First-principles data

Task: estimate the PBE+D3(BJ) result for ordered WReS<sub>2</sub>Te<sub>0.5</sub>Se<sub>1.5</sub> (Pm).
Answer: shortest distance from Re to its first shell of neighbours 2.362 Å and longest distance from Re to its first shell of neighbours 2.951 Å

Task: estimate the PBE+D3(BJ) result for ordered MoReS<sub>2.5</sub>Se<sub>1.5</sub> (Pm).
Answer: shortest distance from Re to its first shell of neighbours 2.365 Å and longest distance from Re to its first shell of neighbours 2.539 Å